Simulation summary

When the second transition state in the aqueous cleavage of the Mo-O bond of MoO2(OH)-OMoO2OH (a cluster model of MoO3) by H3PO4 (3 further explicit waters, etchant at 1 mol/L, a path on which the metal first binds the new group; at this point: Mo-O breaks) is calculated with B3LYP-D4/C-PCM, the absolute value of the imaginary frequency is 72 cm^-1. We ran ωB97X-D3(BJ) on the transition state of the gas-phase silylation Co(Me-amd)2 + SiH4 → Co(Me-amd)(SiH3) + HMe-amd (quartet path; HMe-amd: N,N'-dimethylacetamidine, Me-amd: N,N'-dimethylacetamidinate) and found that its absolute value of the imaginary frequency is 1366 cm^-1, its bond length d_Co–H of the additional bond between the two reacting species is 1.83 Å, its MBO of the extra Co–H bond between the two reactants is 0.23, its q_Hirshfeld (first reactant fragment) is 0.08 e and its integrated spin density on the atoms of reactant 1 is 2.92. When the transition state of the gas-phase protolysis NbCp(CO)4 + HCl → NbCl(CO)4 + CpH (singlet path) is calculated with ωB97X-D3(BJ), the absolute value of the imaginary frequency is 313 cm^-1 and the q_Hirshfeld (first reactant fragment) is 0.43 e. We ran ωB97X-D3(BJ) on the transition state of the gas-phase silylation Rh(Me-amd)(CO)2 + Si2H6 → Rh(SiH3)(CO)2 + SiH3N(C(CH3)(NCH3))(CH3) (singlet path, step 1 of 2; Me-amd: N,N'-dimethylacetamidinate) and found that its absolute value of the imaginary frequency is 199 cm^-1, its bond length d_Rh–Si of the additional bond between the two reacting species is 2.76 Å, its MBO of the extra Rh–Si bond between the two reactants is 0.28 and its q_Hirshfeld (first reactant fragment) is 0.17 e.